Relaxed structures from a DFT study of Al(dmap) adsorbed on Al/Cu-terminated θ-CuAl2(101)

They can include metastable forms and reference structures, such as a clean host or a free molecule. Learned potentials proposed many of the starting structures, and made any amorphous part.

A slab (Al49C5Cu24H12NO), relaxed in rev-vdW-DF2 with the first 30 atoms held:
92
Lattice="12.0884 0 0 -3.0221 11.6434 0 0 0 25" pbc="T T F"
Al 3.979 2.763 6
Al 10.023 2.763 6
Al 0.957 6.644 6
Al 7.001 6.644 6
Al -2.065 10.525 6
Al 3.979 10.525 6
Cu 0 1.254 6.348
Cu 6.044 1.254 6.348
Cu 3.022 5.135 6.348
Cu 9.066 5.135 6.348
Cu 0 9.016 6.348
Cu 6.044 9.016 6.348
Al 0.957 3.626 6.696
Al 7.001 3.626 6.696
Al 3.979 7.507 6.696
Al 10.023 7.507 6.696
Al 0.957 11.388 6.696
Al 7.001 11.388 6.696
Al 2.065 1.235 7.896
Al 8.11 1.235 7.896
Al -0.957 5.116 7.896
Al 5.088 5.116 7.896
Al 2.065 8.997 7.896
Al 8.11 8.997 7.896
Cu 3.022 3.607 8.244
Cu 9.066 3.607 8.244
Cu 0 7.488 8.244
Cu 6.044 7.488 8.244
Cu 3.022 11.369 8.244
Cu 9.066 11.369 8.244
Al 5.059 2.072 8.589
Al 11.126 2.085 8.596
Al 2.041 5.963 8.578
Al 8.105 5.972 8.593
Al -0.966 9.845 8.612
Al 5.066 9.84 8.586
Al 6.985 3.562 9.737
Al 4.003 7.426 9.724
Al 0.976 3.579 9.764
Al 10.035 7.457 9.767
Al 7.007 11.341 9.785
Al 0.966 11.353 9.758
Cu 2.99 2.048 10.145
Cu 9.065 2.028 10.111
Cu 6.049 5.927 10.143
Cu -0.009 5.927 10.155
Cu 3.01 9.825 10.175
Cu 9.052 9.813 10.166
Al 7.039 0.533 10.427
Al 0.954 0.493 10.508
Al 4.001 4.384 10.498
Al 10.06 4.398 10.474
Al 0.956 8.26 10.518
Al 7.035 8.253 10.51
Al 5.018 2.05 11.628
Al 2.028 5.848 11.648
Al 5.074 9.764 11.59
Al 11.075 1.993 11.667
Al 8.083 5.901 11.657
Al -0.975 9.769 11.692
Cu 3.014 0.434 12.025
Cu 0.017 4.303 12.049
Cu 6.089 4.319 12.039
Cu 3.061 8.14 11.952
Cu 9.007 0.487 12.141
Cu 9.096 8.2 12.06
Al 8.15 2.974 12.222
Al 4.687 6.372 12.344
Al 1.722 10.354 12.294
Al 1.659 2.511 12.358
Al -1.304 6.445 12.351
Al 7.712 10.322 12.351
Al 6.837 0.808 13.24
O 2.809 10.938 13.756
H 5.583 3.171 14.927
H 4.522 1.748 14.976
H 1.693 8.781 15.011
C 2.403 10.823 15.14
H 1.378 11.23 15.228
N 6.599 1.347 15.265
H 7.917 2.998 15.308
C 5.404 2.214 15.436
H 3.414 8.93 15.435
H 8.683 1.423 15.646
C 2.418 9.372 15.588
C 7.788 2.035 15.821
C 6.409 0.032 15.931
H 4.366 11.168 15.944
H 5.217 2.387 16.511
H 2.148 9.301 16.654
H 7.654 2.209 16.902
H 6.071 0.172 16.974

A slab (Al49C5Cu24H12NO), relaxed in rev-vdW-DF2 with the first 30 atoms held:
92
Lattice="12.0884 0 0 -3.0221 11.6434 0 0 0 25" pbc="T T F"
Al 3.979 2.763 6
Al 10.023 2.763 6
Al 0.957 6.644 6
Al 7.001 6.644 6
Al -2.065 10.525 6
Al 3.979 10.525 6
Cu 0 1.254 6.348
Cu 6.044 1.254 6.348
Cu 3.022 5.135 6.348
Cu 9.066 5.135 6.348
Cu 0 9.016 6.348
Cu 6.044 9.016 6.348
Al 0.957 3.626 6.696
Al 7.001 3.626 6.696
Al 3.979 7.507 6.696
Al 10.023 7.507 6.696
Al 0.957 11.388 6.696
Al 7.001 11.388 6.696
Al 2.065 1.235 7.896
Al 8.11 1.235 7.896
Al -0.957 5.116 7.896
Al 5.088 5.116 7.896
Al 2.065 8.997 7.896
Al 8.11 8.997 7.896
Cu 3.022 3.607 8.244
Cu 9.066 3.607 8.244
Cu 0 7.488 8.244
Cu 6.044 7.488 8.244
Cu 3.022 11.369 8.244
Cu 9.066 11.369 8.244
Al 5.083 2.09 8.593
Al 11.107 2.081 8.577
Al 2.043 5.957 8.585
Al 8.104 5.965 8.616
Al -0.983 9.835 8.592
Al 5.082 9.847 8.597
Al 0.979 3.545 9.723
Al 0.941 11.322 9.743
Al 7.012 3.575 9.766
Al 3.983 7.459 9.781
Al 10.037 7.477 9.76
Al 7.022 11.341 9.765
Cu 3.026 2.047 10.141
Cu 3.018 9.791 10.111
Cu 9.038 9.812 10.147
Cu 9.056 2.044 10.155
Cu -0.013 5.942 10.171
Cu 6.028 5.933 10.164
Al 0.98 8.304 10.427
Al 0.979 0.5 10.499
Al 7.037 0.515 10.475
Al 4.01 4.374 10.51
Al 10.024 4.373 10.516
Al 6.993 8.261 10.505
Al 11.094 1.965 11.646
Al 2.046 5.883 11.591
Al 5.061 2.019 11.656
Al 8.085 5.886 11.683
Al -1.046 9.822 11.682
Al 5.026 9.755 11.668
Cu 3.065 0.443 12.037
Cu 9.082 0.42 12.05
Cu 0.036 4.258 11.953
Cu 9.049 8.192 12.018
Cu 6.071 4.319 12.059
Cu 2.954 8.245 12.129
Al 2.1 10.726 12.233
Al 1.665 2.497 12.342
Al 4.687 6.441 12.348
Al -1.315 6.456 12.289
Al 7.758 2.561 12.351
Al 7.703 10.273 12.359
Al 0.781 8.56 13.244
O -0.241 7.052 13.737
H 10.601 4.922 14.921
C -0.305 6.721 15.142
H 9.638 6.399 15.215
H -0.518 10.652 15.2
H 1.223 11.008 15.235
N 0.739 8.95 15.329
H 0.613 6.155 15.389
H 2.833 9.227 15.424
C -1.519 5.872 15.474
H 2.312 7.546 15.648
H -1.295 8.546 15.66
C 0.439 10.365 15.655
C -0.327 8.062 15.866
C 2.068 8.59 15.886
H 10.559 5.64 16.55
H 0.394 10.5 16.749
H -0.214 7.941 16.959
H 2.068 8.732 16.98

A slab (Al49C5Cu24H12NO), relaxed in rev-vdW-DF2 with the first 30 atoms held:
92
Lattice="12.0884 0 0 -3.0221 11.6434 0 0 0 25" pbc="T T F"
Al 3.979 2.763 6
Al 10.023 2.763 6
Al 0.957 6.644 6
Al 7.001 6.644 6
Al -2.065 10.525 6
Al 3.979 10.525 6
Cu 0 1.254 6.348
Cu 6.044 1.254 6.348
Cu 3.022 5.135 6.348
Cu 9.066 5.135 6.348
Cu 0 9.016 6.348
Cu 6.044 9.016 6.348
Al 0.957 3.626 6.696
Al 7.001 3.626 6.696
Al 3.979 7.507 6.696
Al 10.023 7.507 6.696
Al 0.957 11.388 6.696
Al 7.001 11.388 6.696
Al 2.065 1.235 7.896
Al 8.11 1.235 7.896
Al -0.957 5.116 7.896
Al 5.088 5.116 7.896
Al 2.065 8.997 7.896
Al 8.11 8.997 7.896
Cu 3.022 3.607 8.244
Cu 9.066 3.607 8.244
Cu 0 7.488 8.244
Cu 6.044 7.488 8.244
Cu 3.022 11.369 8.244
Cu 9.066 11.369 8.244
Al 5.062 2.073 8.592
Al 11.126 2.085 8.596
Al 2.04 5.961 8.577
Al 8.104 5.97 8.593
Al -0.962 9.846 8.616
Al 5.064 9.838 8.584
Al 6.985 3.56 9.744
Al 4.001 7.426 9.722
Al 0.978 3.577 9.765
Al 10.034 7.456 9.767
Al 7.005 11.34 9.78
Al 0.97 11.358 9.758
Cu 2.996 2.049 10.148
Cu 9.062 2.029 10.112
Cu 6.048 5.928 10.141
Cu -0.011 5.924 10.155
Cu 3.009 9.822 10.17
Cu 9.051 9.813 10.162
Al 7.023 0.542 10.426
Al 0.949 0.499 10.504
Al 4.003 4.379 10.5
Al 10.057 4.395 10.477
Al 0.957 8.253 10.515
Al 7.033 8.254 10.51
Al 2.027 5.845 11.645
Al 5.069 9.763 11.589
Al 11.071 1.992 11.666
Al 5 2.056 11.691
Al 8.082 5.899 11.657
Al -0.984 9.767 11.684
Cu 3.005 0.43 12.018
Cu 0.015 4.301 12.048
Cu 6.085 4.324 12.038
Cu 3.059 8.137 11.95
Cu 9.002 0.479 12.126
Cu 9.094 8.199 12.059
Al 8.133 2.954 12.237
Al 4.687 6.377 12.341
Al 1.701 10.334 12.284
Al 7.712 10.32 12.347
Al 1.66 2.512 12.359
Al -1.311 6.439 12.35
Al 6.834 0.779 13.246
O 2.776 10.923 13.731
H 1.574 8.757 14.897
C 2.759 10.552 15.128
N 6.834 1.131 15.34
H 5.569 2.832 15.26
H 7.311 3.191 15.262
H 3.685 9.98 15.329
H 0.617 10.224 15.251
H 8.929 1.411 15.396
C 1.555 9.694 15.473
H 5.394 11.371 15.61
H 4.809 0.721 15.72
C 6.537 2.541 15.69
C 5.782 0.231 15.886
C 8.175 0.767 15.866
H 1.573 9.436 16.543
H 6.516 2.663 16.787
H 5.927 0.083 16.972
H 8.196 0.897 16.961
